Calculations on a (11-20)-oriented surface of InAl2P3 in P3m1 (6.0-Å-thick slab) with PBEsol+D3(BJ) yield an ionization potential of 5.4 eV.
With r²SCAN, we obtain for the (110) surface of Ge in Ia-3 (7.4 Å film, hydrogen-capped) an ionization potential of 4.6 eV.
With PBE0@PBE, we obtain for a (010)-oriented surface of CdSb-type zinc monoantimonide (11.5-Å-thick slab) an ionization potential of 5.0 eV.
With PBEsol+D3(BJ), we obtain for a sheet of InS in P63/mmc (3 layers) an ionization potential of 6.0 eV.
With r²SCAN, we obtain for the (001) surface of ZrTiO4 in P2/c (7.6 Å film) an ionization potential of 6.4 eV.
Calculations on the (001) surface of LiMgN in Pnma (10.0 Å film) with PBE yield an ionization potential of 2.8 eV.
Calculations on a (100)-oriented surface of scandium tantalate in Cmmm (13.4-Å-thick slab) with PBE yield an ionization potential of 6.7 eV.
With HSE06, we obtain for a (010)-oriented surface of MgSc2GeO6 in P21/c (5.3-Å-thick slab) an ionization potential of 7.4 eV.
With HSE06, we obtain for the (010) surface of cotunnite-type CaH2 in Pnma (5.3 Å film) an ionization potential of 4.9 eV.
With LDA, we obtain for a free-standing 2D crystal of Si3H (Cl substitution at the outermost H sites) an ionization potential of 5.9 eV.
With PBE+D3, we obtain for a (001)-oriented surface of beta-beryllia (12.1-Å-thick slab) an ionization potential of 7.0 eV.
With optB88-vdW, we obtain for a free-standing 2D crystal of ordered Sc2Se0.5S2.5 (remark: doubtful) an ionization potential of 6.8 eV.
With PBEsol+D3(BJ), we obtain for a free-standing 2D crystal of BiSbSeTe2 in R3m (1L) (remark: doubtful) an ionization potential of 5.1 eV.
Calculations on a free-standing 2D crystal of WSSe in P3m1 (3-layer slab) with HSE06@PBE (remark: doubtful) yield an ionization potential of 4.6 eV.
Calculations on a (100)-oriented surface of Mg5ZnO6 in C2/m (12.7-Å-thick slab) with PBEsol yield an ionization potential of 5.1 eV.
Calculations on the (110) surface of Sc3Al2N5 in I4/mmm (6.5 Å film) with PBEsol yield an ionization potential of 3.7 eV.
Calculations on a free-standing 2D crystal of HgSbSeS2 with PBE yield an ionization potential of 5.8 eV.
Calculations on a (001)-oriented surface of rocksalt magnesium sulphide in Fm-3m (12.9-Å-thick slab) with PBE yield an ionization potential of 5.5 eV.
With PBEsol, we obtain for a sheet of Sc2Sb2SeTe5 in Cm (1 layer) (remark: doubtful) an ionization potential of 5.0 eV.
With PBE+D3(BJ), we obtain for a (10-10)-oriented surface of lonsdaleite (carbon) in P63/mmc (hydrogen-terminated film, 10.8 Å thick) an ionization potential of 2.9 eV.
Calculations on a free-standing 2D crystal of MoSeTe in P-3m1 (3-layer slab) with HSE06@PBE (remark: doubtful) yield an ionization potential of 4.4 eV.
With PBEsol, we obtain for a (010)-oriented surface of SrTaNO2 in Pmc21 (11.5-Å-thick slab) an ionization potential of 5.5 eV.
With HSE06@PBE, we obtain for a (10-10)-oriented surface of wurtzite zinc sulphide (6.6-Å-thick slab) an ionization potential of 6.8 eV. When ZnS (phase not stated) is measured, the ionisation energy is 7.5 eV.
With LDA, we obtain for a free-standing 2D crystal of boron nitride in P-6m2 (3-layer slab) an ionization potential of 6.1 eV.
Calculations on a (001)-oriented surface of ordered Hf0.5Ti0.5O2 in P2/c (5.1-Å-thick slab) with HSEsol yield an ionization potential of 7.2 eV.
With PBE, we obtain for the (100) surface of GeSiO4 in C2 (4.2 Å film) an ionization potential of 8.2 eV.
With SCAN, we obtain for the (11-20) surface of In2GaAlN4 in R3m (5.0 Å film) an ionization potential of 5.2 eV.
Calculations on the (001) surface of rock-salt CaO in Fm-3m (14.5 Å film) with HSE06@PBE yield an ionization potential of 5.3 eV.
With r²SCAN, we obtain for a (110)-oriented surface of ordered Sc0.5Al0.5N in P4/mmm (8.6-Å-thick slab) an ionization potential of 3.7 eV.
With r2SCAN+rVV10, we obtain for a (110)-oriented surface of cesium fluorosilicate in Fm-3m (9.4-Å-thick slab) an ionization potential of 8.3 eV.
Calculations on a (10-10)-oriented surface of 4H-silicon carbide (hydrogen-terminated film, 10.7 Å thick) with PBE yield an ionization potential of 5.0 eV.
With r²SCAN, we obtain for a (11-20)-oriented surface of ordered Mg0.5Cd0.5S in R-3m (11.4-Å-thick slab) an ionization potential of 5.3 eV.